Computed values

## monoclinic GaInCs₂Se₄ (C2)
HSE06 results
remark: doubtful: it includes the strain energy of another functional's geometry
mixing enthalpy with respect to C2/c CsInSe₂ and C2/c CsGaSe₂: 4.521 meV per atom